Simulation summary

When a neutral Cr-on-vanadium antisite defect (Cr_V) in MgVCrO₄ (space group No. 74) (28-site supercell, all Δμ = 0 relative to the elemental phases) is calculated with DFT-PBEsol, the formation enthalpy is 0.91 eV.
We ran DFT-PBE on a neutral vacancy on the N sublattice (VN) (next to 2 Ti and 4 Zr) in ordered Zr₁.₅Ti₀.₅N (space group No. 38) (24-site supercell, all Δμ = 0 relative to the elemental phases) and found that its formation enthalpy is 3.98 eV.
When a neutral vacancy on the O sublattice (VO) (next to 1 Ge, 1 Si and 1 Sn) in ordered Sn₀.₅Si₀.₂₅Ge₀.₂₅O₂ (space group No. 71) (24-site supercell, all Δμ = 0 relative to the elemental phases) is calculated with DFT (LDA) (remark: doubtful: it includes the strain energy of another functional's geometry), the formation enthalpy is 4.06 eV.
When a neutral vacancy on the N sublattice (VN) in MoN (space group No. 194) (32-atom supercell, N-rich conditions) is calculated with DFT-PBE, the formation enthalpy is 1.24 eV.
When a neutral vacancy on the Zn sublattice (VZn) (site 4 of 4) in ordered ZnS₀.₇₅Se₀.₂₅ (space group No. 156) (32-site supercell, all Δμ = 0 relative to the elemental phases) is calculated with PET-OMat-S (machine-learned potential), the formation enthalpy is 3.81 eV.
When a neutral vacancy on the O sublattice (VO) (next to 1 Al and 2 Ga) in ordered In₀.₅Ga₀.₅AlO₃ (space group No. 8) (30-site supercell, all Δμ = 0 relative to the elemental phases) is calculated with DFT (LDA) (remark: doubtful: it includes the strain energy of another functional's geometry), the formation enthalpy is 4.42 eV.
We ran DFT-PBEsol on a neutral Ca vacancy in CaC2 (space group I4/mmm) (48-atom cell, Ca-rich) and found that its formation enthalpy is 8.21 eV.
We ran PBE+D3(BJ) on a neutral Ge-on-S antisite defect (GeS) in GeS₂ (space group No. 137) (24-atom supercell, S-rich conditions) and found that its formation enthalpy is 2.56 eV.
When a neutral Cl vacancy in RbO3Cl (space group R3m) (35-atom cell, from the pure elements) is calculated with SevenNet-0 (machine-learned potential), the formation enthalpy is 1.47 eV.
We ran DFT-PBEsol on a neutral Al-on-In antisite defect (AlIn) in InAlO₃ (space group No. 155) (40-site supercell, all Δμ = 0 relative to the elemental phases) and found that its formation enthalpy is -3.44 eV.
When a neutral vacancy on the Nb sublattice (VNb) (site 2 of 2) in ordered NbW₀.₅Mo₀.₅Se₄ (space group No. 25) (24-site supercell, all Δμ = 0 relative to the elemental phases) is calculated with rev-vdW-DF2, the formation enthalpy is 4.09 eV.
We ran rev-vdW-DF2 on a neutral vacancy on the Br sublattice (VBr) in SiS2-type BeBr₂ (30-atom supercell, Be-rich conditions) and found that its formation enthalpy is 2.06 eV.
We ran DFT (r2SCAN) on a neutral vacancy on the Ni sublattice (VNi) in half-Heusler LuNiSb (space group No. 216) (24-site supercell, all Δμ = 0 relative to the elemental phases) and found that its formation enthalpy is 0.68 eV.
When a neutral vacancy on the Co sublattice (VCo) in HT-LiCoO₂ (28-site supercell, all Δμ = 0 relative to the elemental phases) is calculated with DFT-PBEsol, the formation enthalpy is 2.21 eV.
We ran DFT (r2SCAN) on a neutral vacancy on the H sublattice (VH) in Mn₂NH (space group No. 166) (28-site supercell, all Δμ = 0 relative to the elemental phases) (remark: doubtful) and found that its formation enthalpy is 0.09 eV.
When a neutral Hf-on-Mg antisite defect (HfMg) (4-fold site) in ordered Mg₂Hf₀.₅Zr₀.₅O₄ (space group No. 12) (28-site supercell, all Δμ = 0 relative to the elemental phases) is calculated with PET-OMat-S+D3(BJ) (machine-learned potential), the formation enthalpy is 1.89 eV.
When a neutral vacancy on the Ge sublattice (VGe) in ordered TiPtGe₀.₅Si₀.₅ (space group No. 160) (24-site supercell, all Δμ = 0 relative to the elemental phases) is calculated with PET-MAD-S 1.6+D3(BJ) (machine-learned potential), the formation enthalpy is 3.61 eV.
We ran WC on a neutral vacancy on the O sublattice (VO) (site 3 of 4) in ordered Si₀.₂₅Ge₀.₇₅O₂ (space group No. 5) (24-site supercell, all Δμ = 0 relative to the elemental phases) (remark: doubtful: it includes the strain energy of another functional's geometry) and found that its formation enthalpy is 2.95 eV.
When a neutral Co-on-Si antisite defect (CoSi) (next to 4 Ni) in CoNi₃Si₈ (space group No. 47) (24-site supercell, all Δμ = 0 relative to the elemental phases) is calculated with DFT (LDA) (remark: doubtful: it includes the strain energy of another functional's geometry), the formation enthalpy is 0.79 eV.
We ran PW91 on a neutral vacancy on the Ge sublattice (VGe) in ZrGeSb (space group No. 129) (24-site supercell, all Δμ = 0 relative to the elemental phases) (remark: doubtful: it includes the strain energy of another functional's geometry) and found that its formation enthalpy is 1.69 eV.
We ran PET-OMAD-S (machine-learned potential) on a neutral vacancy on the Ga sublattice (VGa) (site 2 of 2) in ordered Ga₀.₇₅Al₀.₂₅As (space group No. 115) (32-atom supercell at +1% equibiaxial strain parallel to (001), pure elements as reservoirs) and found that its formation enthalpy is 3.18 eV.
When a neutral N vacancy (next to 1 Nb, 3 Ta and 1 V) in Ta3Nb2VN6 (space group P3) (36-atom cell, from the pure elements) is calculated with DFT-PBE, the formation enthalpy is 2.97 eV.
We ran DFT-PBEsol on the neutral Zn self-interstitial (Znᵢ) in ordered Mg₀.₂₅Zn₀.₇₅Te (space group No. 121) (32-site supercell, all Δμ = 0 relative to the elemental phases) and found that its formation enthalpy is 1.83 eV.
We ran SevenNet-l3i5 (machine-learned potential) on a neutral vacancy on the Ni sublattice (VNi) in Co₃NiGeSi₃ (space group No. 146) (32-site supercell, all Δμ = 0 relative to the elemental phases) and found that its formation enthalpy is 0.92 eV.
When a neutral Al-on-Ga antisite defect (AlGa) (site 1 of 2) in GaAl₂N₃ (space group No. 8) (36-site supercell, all Δμ = 0 relative to the elemental phases) is calculated with DFT-PBE, the formation enthalpy is -1.93 eV.
We ran MACE-MPA-0 (machine-learned potential) on neutral O in an interstitial position (Oᵢ) in ordered CdSe₀.₅Te₀.₅ (space group No. 1) (24-site supercell, all Δμ = 0 relative to the elemental phases) and found that its formation enthalpy is -0.34 eV.
We ran DFT (LDA) on neutral Li in an interstitial position (Liᵢ) in ordered Sn₀.₂₅Ge₀.₇₅ (space group No. 115) (32-atom supercell, Sn-rich conditions) and found that its formation enthalpy is -0.25 eV.
When a neutral O vacancy (next to 1 Al, 2 Ga and 1 Mg) in MgGaAlO4 (space group Imma) (28-atom cell, from the pure elements) is calculated with PBE+D3(BJ) (remark: doubtful: it includes the strain energy of another functional's geometry), the formation enthalpy is 5.76 eV.
We ran DFT-PBEsol on a neutral W-on-Te antisite defect (WTe) (site 5 of 7) in ordered W₀.₂₅Mo₀.₇₅Se₀.₂₅Te₁.₇₅ (space group No. 156) (36-site supercell, all Δμ = 0 relative to the elemental phases) (remark: doubtful: it includes the strain energy of another functional's geometry) and found that its formation enthalpy is 4.67 eV.
We ran DFT (r2SCAN) on a neutral B-on-P antisite (4-fold site) in InBP2 (space group R3m) (28-atom cell, from the pure elements) and found that its formation enthalpy is 1.30 eV.
When a neutral vacancy on the Bi sublattice (VBi) (site 2 of 5) in Bi₅SbTe₆ (space group No. 156) (36-site supercell, all Δμ = 0 relative to the elemental phases) is calculated with optB88-vdW (remark: doubtful: it includes the strain energy of another functional's geometry), the formation enthalpy is 1.55 eV.
When a neutral Si-on-Sn antisite (6-fold site) in Sn3Ge2SiN8 (space group C2/m) (28-atom cell, from the pure elements) is calculated with DFT-PBE (remark: doubtful: it includes the strain energy of another functional's geometry), the formation enthalpy is -2.98 eV.